Computed values

With DFT-PBEsol, we obtain for cubic BeFeNiSi (F-43m) (remark: without LO-TO splitting) a top optical phonon of 437 cm-1. Calculations on CaCdF4 (Pmmn) with DFT-PBE (remark: without LO-TO splitting) yield a top optical phonon of 377 cm-1. Calculations on trigonal Sn<sub>2</sub>GeSTe<sub>2</sub> (P3m1) with DFT-PBEsol (remark: without LO-TO splitting) yield a top optical phonon of 195 cm-1. With MACE-MPA-0 (machine-learned potential), we obtain for trigonal Ti<sub>2</sub>NCl (P-3m1) (remark: doubtful: it relaxed to a cell whose proportions differ from the given one's by over 8%; without LO-TO splitting) a top optical phonon of 513 cm-1. Calculations on tetragonal LiSbSe<sub>2</sub> (P4/nmm) with PBE+D3 (remark: without LO-TO splitting) yield a top optical phonon of 251 cm-1. Calculations on Mg2CdHg2S5 (I-4m2) with PBE+D3 (remark: without LO-TO splitting) yield a top optical phonon of 365 cm-1. With MACE-MPA-0+D3(BJ) (machine-learned potential), we obtain for rhombohedral InGaSeTe (R3m) (remark: without LO-TO splitting) a top optical phonon of 241 cm-1. Calculations on orthorhombic SrAg<sub>2</sub>Hg (Cmcm) with DFT-PBE (remark: without LO-TO splitting) yield a top optical phonon of 130 cm-1. With DFT-PBE, we obtain for rhombohedral ScAlO<sub>3</sub> (R3c) (remark: without LO-TO splitting) a top optical phonon of 678 cm-1. Calculations on Nb2AsP (Imm2) with DFT (LDA) (remark: without LO-TO splitting) yield a top optical phonon of 383 cm-1. With PET-OMat-S (machine-learned potential), we obtain for orthorhombic ZrTiN (Pmn2<sub>1</sub>) (remark: without LO-TO splitting) a top optical phonon of 537 cm-1. With DFT-PBE, we obtain for orthorhombic CoAuSi<sub>2</sub> (Pmc2<sub>1</sub>) (remark: without LO-TO splitting) a top optical phonon of 380 cm-1.